Simulation summary

Sb8Te9 (space group R-3m)
functional: r2SCAN+rVV10
net spin moment: 0.00 μB per atom